DFT results

## a-Y$_{0.6}$B$_{0.4}$O$_{1.5}$ on top of Si
r2SCAN meta-GGA results
remark: a learned potential made the glass; this method failed its lab check
density of the insulating layer: 4.194 g/cm³
high-frequency dielectric constant of the insulator: 3.254

## P6/mmm YCu5(10-10) on I41/a CaWO4(101)
r2SCAN+rVV10 results
remark: this method failed a lab check: work of separation
W$_{sep}$: 0.94 J m⁻²

## Be in place of Ge or Si at the interface of Si0.5Ge0.5 on Si(001), 1.69×10¹⁴ per cm²
r2SCAN meta-GGA results
remark: the alloy is an ordered stand-in
energy at the Ge site in the second atomic layer of Si$_{0.5}$Ge$_{0.5}$ relative to the main interface site: 0.09 eV
energy at the Si site in the second atomic layer of Si$_{0.5}$Ge$_{0.5}$ relative to the main interface site: 0.00 eV
energy change on moving the impurity from the main interface site to the Ge site in the bulk of Si$_{0.5}$Ge$_{0.5}$: -0.02 eV
energy change on moving the impurity from the main interface site to the Si site in the bulk of Si$_{0.5}$Ge$_{0.5}$: -0.10 eV

## a-MgSiO$_3$ on top of single-layer MoS$_2$
dielectric-dependent PBE0 results
remark: a learned potential made the glass; this method failed its lab check
calculated insulator bandgap E$_g$: 7.860 eV

## PdPb$_2$ on Si(111)
r2SCAN with HSE06 band edges results
remark: this method failed its lab check
electron barrier height: 0.64 eV
hole barrier height: 0.48 eV

## interface of GaAs$_{0.375}$Sb$_{0.625}$ with In$_{0.75}$Ga$_{0.25}$As grown on InP$_{0.875}$Sb$_{0.125}$(001)
HSE06+SOC results
CBO (In$_{0.75}$Ga$_{0.25}$As relative to GaAs$_{0.375}$Sb$_{0.625}$): -0.574 eV
VBO (GaAs$_{0.375}$Sb$_{0.625}$ relative to In$_{0.75}$Ga$_{0.25}$As): 0.438 eV
calculated band gap E$_g$ of GaAs$_{0.375}$Sb$_{0.625}$: 0.562 eV
calculated band gap E$_g$ of In$_{0.75}$Ga$_{0.25}$As: 0.426 eV

## Al$_3$Sc(111) on top of SiC(110) (zinc blende structure)
r2SCAN+rVV10 results
interfacial distance: 1.98 angstrom

## film of In(101) on WSe$_2$(0001)
r2SCAN+rVV10 with HSE06 band edges results
remark: this method failed a lab check: a barrier's change between two metals on one substrate
electron barrier height: 0.29 eV
hole barrier height: 1.12 eV